First-principles data

Task: estimate the HSE result for Ca₂SnO₄ (#61).
Answer: net magnetic moment 0.00 μB/atom

Task: estimate the r2SCAN+U result for TiV₂O₄ (#65).
Answer: largest atomic moment 2.11 μB, magnetisation 0.00 T and lead of parallel spins over the best other order -213.2 meV per magnetic atom

Q: What does HSE give for Ca₇MgTa₃₂O₈₈ (#149)?
A: The theoretical band gap is 5.09 eV.

Q: What does r²SCAN give for Li at an interstitial site (Liᵢ) in NiPt₃Si₄ (#11)?
A: The change of the cell's net moment with one Li atom added is 0.00 μB.

Task: estimate the r2SCAN+rVV10 result for K2CdTe2 (Ibam).
Answer: volume 37.4 Å³/atom

Task: estimate the r²SCAN result for H at an interstitial site (Hᵢ) in Zr₂CoCuSn₂ (#156).
Answer: binding energy of one added H atom -0.24 eV, volume that one added H atom takes up 0.4 Å³ and change of the cell's net moment with one H atom added 0.95 μB

Q: What does r²SCAN give for interstitial H in SrRu2P2 (I4/mmm) (remark: in a cell of 10 atoms)?
A: The binding energy of one added H atom is -0.47 eV and the volume that one added H atom takes up is 4.1 Å³.

Task: estimate the r2SCAN+rVV10 result for Sr-åkermanite (Sr2MgSi2O7) (P-421m).
Answer: density 3.72 g/cm³, energy above competing phases -8 meV/atom and cohesive energy 6.23 eV/atom

Q: What does r²SCAN give for Zn₃Se₂S(010) (#9) (remark: on (010), next to Se and Zn)?
A: The barrier to splitting adsorbed H2 in r2SCAN is 1.13 eV, the barrier to splitting gaseous H2 in r2SCAN is 1.072 eV, the energy of H2's fragments side by side in r2SCAN is 0.95 eV and the transition-state energy for splitting H2 in r2SCAN is 1.07 eV.

Q: What does r²SCAN give for CaPtCu₄ (#65)?
A: The bulk modulus is 122 GPa.

Task: estimate the r2SCAN+rVV10 result for Mg₅Te₄Se(01-11) (#156) (remark: perhaps lowered by a distortion).
Answer: surface energy 0.51 J/m2

Q: What does r2SCAN+rVV10 give for Sc₂OsAu(111) (#225)?
A: The surface energy is 1.88 J/m2.

Task: estimate the r²SCAN result for a neutral Zn vacancy (V_Zn) in AgZn₂Al₂ (#166).
Answer: change of the net moment by a vacancy 0.00 μB

Task: estimate the GGA-PBEsol result for NbNiB₃ (#63).
Answer: shear modulus 127 GPa and Young's modulus 332 GPa

Task: estimate the r²SCAN result for Ta₂NbC₃ (#71).
Answer: bulk modulus 331 GPa

Task: estimate the r2SCAN+U result for Mg₃₀CoVO₃₂ (#123).
Answer: formation energy -2.96 eV/atom